DFT results

* Fe4Pt2Pd3 (C2/m), (100) surface, 4.0 Å film: DFT (PBEsol) calculated electronic band gap 0.0 eV
* IrPTe (Pmn21): HSE06 hybrid DFT calculated electronic band gap 1.0 eV
* Pt5NiGe3 (Amm2), (010) surface, 5.8 Å film: HSE06 hybrid DFT calculated electronic band gap 0.0 eV
* Mo2GaC, (10-10) film, about 8 Å thick, with Sn for the outermost Ga: HISS calculated electronic band gap 0.0 eV
* Ba$_2$HfZr$_2$O$_8$ (C2/m): HSE06 hybrid DFT calculated electronic band gap 5.6 eV
* Bi$_5$Se$_8$ (001) (F$\bar{4}$3m), 6.0-Å-thick slab: HSE06 hybrid DFT calculated electronic band gap 0.0 eV
* La$_2$PdIn$_2$ (C2/m): HSE06 hybrid DFT calculated electronic band gap 0.0 eV
* RbInBiH (P3m1): HSE06 hybrid DFT calculated electronic band gap 0.4 eV